Formula & Symmetry & Case & Theory & Remark & Result \\
\hline
Ta7Pt & I4/mmm & - & WC & - & density of states within about 0.2 eV of the Fermi level 0.704 states/eV per atom \\
chalcopyrite CuTlTe$_2$ & - & - & SOGGA & - & density of states within about 0.2 eV of the Fermi level 0.111 states/eV per atom \\
CaRuCu$_2$ & R3m & - & DFT-r2SCAN & - & density of states within about 0.2 eV of the Fermi level 0.652 states/eV per atom; mean Fermi velocity 2.637 10⁵ m/s \\
FeGa2Te4 & P-42m & -3.6% uniaxial strain along [001] & TM & not the ground state & density of states within about 0.2 eV of the Fermi level 0.121 states/eV per atom; spin polarisation near the Fermi level 2.74 %; largest spin moment on one atom 3.189 μB \\
ZrPtSe$_3$Te & P3m1 & - & r2SCAN+D3(BJ) & - & density of states within about 0.2 eV of the Fermi level 0.142 states/eV per atom \\
C54 titanium digermanide & Fddd & - & optB88-vdW & - & density of states within about 0.2 eV of the Fermi level 0.385 states/eV per atom \\
Ta$_2$MoSe$_4$Te$_2$ & P3m1 & - & r2SCAN+rVV10 & - & density of states within about 0.2 eV of the Fermi level 0.646 states/eV per atom \\
Ti$_2$Pd$_2$Ni$_2$InAl & P-4m2 & on the lattice of Ti2Pd2Au2InAl & optB88-vdW & - & density of states within about 0.2 eV of the Fermi level 0.916 states/eV per atom \\